aq. H2O2 oxidation of Al(OH)2(H2O)-PH2 (Al-P bond, AlP cluster model), reactants plus 3 explicit H2O, etchant conc. 1 M, multistep oxidative route by DLPNO-CCSD(T)/CBS//B3LYP-D4 plus ωB97M-V/SMD solvation (remark: this method missed its lab check; includes the metal's uptake of water; the metal may hold too few waters) => free energy of the pre-reaction complex with respect to the isolated reactants at 25 °C -0.8 kJ/mol, Gibbs free energy of the first transition state (H transfer) relative to the separated reactants at 25 °C 49.3 kJ/mol, ΔG(INT1) relative to the separated reactants, bond intact and no new ligand but water on the metal, 25 °C -15.6 kJ/mol, G_rel(TS2) at 25 °C (Al–O bond making, isolated reactants = 0) -11.3 kJ/mol, Gibbs free energy change at 25 °C from the separated reactants to the second intermediate, with the bond intact and a new non-water ligand on the metal center -27.0 kJ/mol, ΔG(TS3, 2 H transfers) vs. separated reactants at 25 °C 3.0 kJ/mol
zinc-blende GeSi, C_i, ordered model, q = +1, S = 1/2, without phonon-carrier scattering, n_def = 1×10²⁰ cm⁻³ by HSE06 (partly with r²SCAN force constants) + T-matrix and Boltzmann transport (remark: the same calculation in r2SCAN missed its lab check on dopants that give free carriers; leaves out scattering by the defect's spin or reorientation; from a small supercell, whose images affect the defect strongly; the real, disordered material conducts heat much less well) => phonon thermal conductivity degradation (T = 300 K) 64 %, additional thermal resistivity at 300 K 14 m K/kW
monoclinic ZrO2, nearest-neighbor Cl_O–La_Zr pair, charge -1, spin 1/2, on the O site with 3 Zr at a mean 2.09 Å, about C1 symmetry, nucleus: Zr with 7 O at 2.06 to 2.30 Å, 3.09 Å from the atom with the most spin by r²SCAN on HSE06 geometries (remark: not checked against measurements) => ⁹¹Zr nuclear quadrupole coupling constant (NQCC) 12.1 MHz
the aqueous equilibrium [WO4]²⁻ + C7H6O3 ⇌ [WO2(C7H4O3)(OH)2]²⁻, ligand, in any protonation state: salicylate by ωB97M-V/SMD//B3LYP-D4 with no outer waters (remark: not checked against measurements, and ωB97M-V/SMD's mean absolute error on binding constants is 9.3 log units) => decadic logarithm of Keq at 25 °C 4.3, standard-state reaction Gibbs free energy (25 °C) -24.8 kJ/mol
bare Co(0001), surface Co atom (bonded to 9 Co, and to I of the adsorbate; 0.1 Å above the adsorbate-free surface's top heavy atom; one of 2 alike) beside intact adsorbed EtI, coverage 1.19 per nm² by PBEsol ΔSCF on r²SCAN+rVV10 geometries (remark: its lab check passed, but had no case like this; its calibration, in a metal, may not carry over; at best metastable, as a reacted form is lower; about the mean of a spin-split line) => binding energy of the Co 2p3/2 photoemission line (zero at the Fermi level, calibrated using one measured line) 778.16 eV
Ta2O5 with an amorphous structure, one Ne atom, at one cell's bottleneck, in a ring of 5 Ta and 5 O atoms, centred 1.5 Å from the nearest atom of the undisturbed glass, closest contact Ne to O 2.29 Å by transition-state theory on r²SCAN+rVV10 (remark: not checked against measurements; a learned potential made the glass; the top is approximate, as no saddle converged; uncertain by an order of magnitude or more; a real film may be far more permeable) => log₁₀[P/(mol m⁻¹ s⁻¹ Pa⁻¹)] (that cell, dilute gas, 25 °C) -34.1, log₁₀[P/(mol m⁻¹ s⁻¹ Pa⁻¹)] (that cell, dilute gas, 200 °C) -26.7, log₁₀[P/(mol m⁻¹ s⁻¹ Pa⁻¹)] (that cell, dilute gas, 400 °C) -22.9
β-Si3N4, Tc_Si, charge +2, spin 1/2, about Cs symmetry, nucleus: N with 2 Si at 1.78 to 1.81 Å and 1 Tc at 1.82 Å, 1.82 Å from the atom with the most spin, mean of 2 alike by r²SCAN on HSE06 geometries => e²Qq/h (¹⁴N) 0.82 MHz, integrated spin magnetization in the atom's Voronoi volume 0.010 electrons
charge-compensated Al/Ti co-doped polar orthorhombic Hf0.5Zr0.5O2 (Pca2_1) with Al on 6.25% and Ti on 3.12% of cation sites and vacancies on 1.56% of O sites, zero stress, one Zr15Hf14Al2TiO63 special quasirandom structure (SQS) by r²SCAN (remark: not checked against measurements) => computed electronic band gap (counting any defect levels) 3.7 eV
partially Br-substituted Ge(110):H (one H per top Ge atom, 0.7 H nm⁻² exchanged for Br), surface unit cell of 1.36 nm² by r²SCAN+rVV10 (remark: this method missed its lab check on level shifts) => vacuum potential energy step change from the unmodified surface, relative to the deep-slab potential 0.24 eV
Si3H8 adsorbed on Co/Si-terminated CoSi(100) precovered with 3.4 CH2CHCH2 per nm², 1.17 nm² cell by rev-vdW-DF2 (remark: the layer rearranges into a higher form than its reference, and a lower one may exist; it may split as it lands) => shortest Si–Co bond length between adsorbate and surface 2.31 angstrom, shortest silicon-silicon bond from adsorbate to surface 2.60 angstrom, shortest H–Co bond length between adsorbate and surface 1.52 angstrom, maximum Si–H bond distance in the adsorbate 1.80 angstrom, length of the longest Si-Si bond within the adsorbed species 2.49 angstrom
Si-I, nearest-neighbor Se_Si–Zn_Si pair, charge +1, spin 1/2, about Cs symmetry, nucleus: Si with 4 Si at 2.36 to 2.37 Å, 3.82 Å from the atom with the most spin, mean of 2 alike by r²SCAN on HSE06 geometries (remark: probably depends on the cell's size; the isotropic part lacks core polarization) => ²⁹Si isotropic hyperfine coupling constant -10.1 MHz, anisotropic ²⁹Si hyperfine constant b (A∥ = a + 2b) -3.87 MHz
RhAl (space group Pm-3m), Sb migration by the vacancy mechanism, on Al's site, paired with a vacancy of Al, rich limits set by the pure elements or spontaneous vacancies, ignoring other compounds by PBEsol on r²SCAN geometries (remark: the same calculation in r2SCAN missed its lab check; an upper bound; diffusion in real samples may be far faster) => diffusion activation energy at the equilibrium vacancy concentration under Rh-rich conditions 1.63 eV, diffusion activation energy at the equilibrium vacancy concentration under Al-rich conditions 3.56 eV
elementary step Si2Cl6* → SiCl2SiCl3* + Cl* on the Si-precovered (15.8 per nm²) Si-terminated PtSi(011) surface, axes b < a < c, 1.58 nm² surface supercell by rev-vdW-DF2 (remark: the search may have missed a lower arrangement of the layer; DFT didn't follow the whole path) => d(Si–Cl) at the transition state for the bond being cleaved 2.16 angstrom, magnitude of the TS imaginary frequency with the slab atoms held fixed 45 1/cm, net charge on the adsorbate at the saddle point (Bader partitioning) -0.39 e, ZPE correction to the forward barrier -0.02 eV
α-quartz SiO2 (space group P3221), Sn on Si's site next to a vacancy of Si, net spin 0 μB at charge -2 and 1 μB at charge -3 by DD-r²SCAN (remark: the same atoms are lower as another defect; a lower electronic state was found; it has rearranged away from the named sites; one charge is never the lowest (negative U); an unsure charge correction; one vibration describes it poorly; from an extrapolated curve; such barriers missed their lab check, and real ones can be far lower) => electron capture barrier from Marcus theory (initial charge state -2) 0.64 eV
amorphous indium zinc oxide with an atomic In:Zn ratio of 5:1, In atom (bonded to 6 O; 3.92 Å from the defect) at an O vacancy (charge 0; the missing O was bonded to 3 In; nearest metals In at 1.7 Å, In at 1.8 Å, In at 2.1 Å, In at 3.5 Å and In at 3.8 Å) by r²SCAN (remark: such values missed their lab check, which had only other elements; a learned potential made the glass; it may ionize in a larger cell) => ¹¹⁵In NMR quadrupolar coupling parameter C_Q 185 MHz, η (EFG) 0.89
bare (111)-oriented iridium surface, ordered monolayer of the phosphonic acid C11H25O3P (R-PO(OH)2 → RPO3H* + ½ H2, R = undecyl) by BEEF-vdW on rev-vdW-DF2 geometries (remark: this kind of calculation missed its lab check) => most stable coverage by energy per molecule (among 3.93, 4.49 and 5.24) 4.49 molecules/nm²
near-interfacial V_O in a stack of nitrided SiO2 on the polar basal planes of 4H-SiC, 0.6 Å into the amorphous SiO2 from interface 2, the C face, (000-1), of 4H-SiC against nitrided SiO2, total charge 0, reaction: Si-C + H2 → Si-H + H-C by r²SCAN+rVV10 + transition-state theory with a kT/h prefactor (remark: one path at one site in one model; may include a change elsewhere in the stack; not checked against measurements) => log10 of the ZPE-corrected reverse rate constant in s⁻¹ at 125 °C -15.1, log10 of the ZPE-corrected reverse rate constant in s⁻¹ at 400 °C -3.4
amorphous mixed oxide of indium, gallium and zinc in the atomic proportions 5:1:3, O atom (bonded to 1 In and 3 Zn; to 2 In and 2 Zn without the defect; 3.30 Å from the defect) at an O vacancy with one H 2.5 Å away (charge -1; as H on metal; the missing O was bonded to 2 In, 1 Ga and 1 Zn; the metals nearest to the vacant site are In at 1.8 Å, In at 1.9 Å, In at 2.7 Å, In at 3.3 Å and Ga at 3.6 Å) by HSE06 on r²SCAN geometries (remark: such values missed their lab check; a learned potential made the glass; it may ionize in a larger cell; metals trap two of the electrons, and in HSE06 such forms are almost never as stable as charge +1) => ¹⁷O NMR quadrupolar coupling parameter C_Q -2.22 MHz
reaction Ti(N(CH3)2)2Cl2* → Ti(N(CH3)2)2Cl* + Cl* on Si-terminated C54-TiSi2(111) precovered with 17.6 Ti per nm², 1.36 nm² surface supercell by rev-vdW-DF2 (remark: this method missed its lab check on clean surfaces' barriers; the program warned about an electronic state; an adsorbed state may be short-lived; it may split as it lands) => energy barrier for the surface reaction from the adsorbed initial state 0.22 eV
ferroelectric LiTaO3 (space group R3c), Pd on Ta's site by r²SCAN => Bader charge of the Pd atom in charge state +2 1.70 e, Bader charge of the Pd atom in charge state +1 1.71 e, Bader charge of the Pd atom in charge state -1 1.58 e, Bader charge of the Pd atom in charge state -2 1.36 e, Bader charge of the Pd atom in charge state -3 1.12 e, Bader charge of the Pd atom in charge state -4 0.77 e
bixbyite In2O3, Fe_In, indium site with S6 site symmetry, charge +1, 4 unpaired electrons by r²SCAN => off-center displacement of Fe 0.00 angstrom
tetragonal NbAl3 (space group I4/mmm), vacancy-assisted Ir migration, substituting for Al, as a complex with a vacant Al site by optB86b-vdW on r²SCAN geometries (remark: not checked against measurements; activation energies built on it missed their lab check) => migration barrier within the (001) plane 1.71 eV, Em (3D), upper bound 1.85 eV, highest saddle-point energy for solute jumps, relative to the most stable solute–vacancy pair 1.71 eV
single Co adatom on Al(111) with Bi in a quarter of its top layer by transition-state theory on r²SCAN+rVV10 (remark: not checked against measurements; the search for paths was incomplete; a lower route may have been missed; the adatom is metastable, as it's lower once it enters or rearranges the surface; the adatom is partly embedded, or the surface buckles under it; the added element's arrangement is assumed; the prefactor is assumed, and may be tenfold off) => per-path rate constant for hopping in the lowest-barrier direction at 25 °C 24000 s⁻¹, per-path rate constant for hopping in the lowest-barrier direction at 100 °C 1.5e+06 s⁻¹, per-path rate constant for hopping in the lowest-barrier direction at 250 °C 1.7e+08 s⁻¹, per-path rate constant for hopping in the lowest-barrier direction at 400 °C 2.6e+09 s⁻¹
gaseous Ta(OH)3, name: trihydroxotantalum by binary-encounter-Bethe (BEB) theory on G0W0 levels//ωB97X-D3(BJ) (remark: not checked against measurements) => maximum total electron-impact ionization cross section 12.5 Å², peak position of the electron-impact ionization cross section 74 eV
gas-phase ion-pair formation e⁻ + TeCl(OSiMe3) → Te(OSiMe3)⁺ + Cl⁻ + e⁻ by r²SCAN-D4//ωB97X-D3(BJ) (remark: not checked against measurements) => minimum energy thermochemically required for the reaction at 0 K 6.93 eV
wurtzite AlN (space group P63mc), Pd on Al's site, charge +1, spin 1, about C3v symmetry, nucleus: Al with 4 N at 1.87 to 1.89 Å, 3.18 Å from the atom with the most spin, mean of 6 alike by HSE (remark: the isotropic part lacks core polarization) => isotropic component of the aluminum-27 hyperfine interaction -1.42 MHz, ²⁷Al anisotropic hyperfine constant b (A∥ = a + 2b) 0.77 MHz
amorphous indium gallium oxide with an atomic In:Ga ratio of 3:1, In atom (bonded to 5 O; 3.29 Å from the defect) at an O vacancy (charge +2; the missing O was bonded to 4 In; nearest metals In at 2.2 Å, In at 2.4 Å, In at 2.7 Å, In at 2.7 Å and In at 3.3 Å) by r²SCAN (remark: not checked against measurements; a learned potential made the glass; includes a lasting rearrangement of the glass; without the cell's charged background, about 0.2 eV higher per unit of positive charge; with the core hole its sign may differ) => initial-state indium 1s core-electron binding energy minus its mean value in the film without defects -0.41 eV, initial-state ΔBE(In 1s) vs. the same atom without the defect -0.15 eV
the gas-phase dissociative ionization e⁻ + Ti(C5Me5)H3 → TiH3⁺ (rearranged) + C5Me5 + 2 e⁻ by ωB97M-V//ωB97X-D3(BJ) (remark: not checked against measurements) => minimum energy thermochemically required for the reaction at 0 K 10.86 eV
gaseous SiOF2, name: difluorooxosilicon by binary-encounter-Bethe (BEB) theory on G0W0 levels//ωB97X-D3(BJ) (remark: not checked against measurements) => total electron ionization cross section at 15 eV 0.317 Å², total electron ionization cross section at 20 eV 1.20 Å², total electron ionization cross section at 30 eV 3.11 Å², total electron ionization cross section at 50 eV 5.13 Å², total electron ionization cross section at 70 eV 5.91 Å², total electron ionization cross section at 100 eV 6.20 Å²
the first intermediate in the aqueous cleavage of the Si-O bond of Si(NH2)2(OH)-OSiH3 (a cluster model of silicon oxynitride) by HO2⁻ (keeping its O-O bond), 3 further explicit waters, etchant at 1 mol/L, associative path; at this point: adduct by B3LYP-D4/C-PCM => r(Si–O_leaving) 1.806 angstrom
cubic Y2O3 (space group Ia-3), diffusion of interstitial Pt, path: the lowest for long-range travel, charge +2 by HSE (remark: a rival form or path lies close; not checked against measurements) => migration volume (positive if pressure raises the barrier) -3.8 Å3, biaxial strain sensitivity of the activation energy for migration, (001) plane, tension positive, signed minimum over orientations -126 meV/%, rate of change of the diffusion barrier with equibiaxial tensile strain in the (001) plane, highest value over orientations 171 meV/%, smallest signed change in migration barrier per unit tensile strain over all orientations, uniaxial stress along [110] -132 meV/%, max. dE_m/dε over orientations (uniaxial stress ∥ [110], tensile ε > 0) 136 meV/%
a Ge dangling bond (backed by three Ge) near the interface of GeO2 on Ge(110), 0.9 Å into the Ge from interface 1, total charge 0, reaction: Ge• + H2 → Ge-H + H by LC-ωPBE (remark: one path at one site in one model; the released atom ends up bonded, not free; may include a change elsewhere in the stack; not checked against measurements) => initial-state energy, EIS, with the lone neutral dangling bond and H2 in the gas phase as the energy zero 0.09 eV, transition-state energy relative to the isolated neutral dangling bond and gas-phase H2 1.50 eV, FS energy referenced to the separated reactants, neutral dangling bond and gas-phase H2 -0.04 eV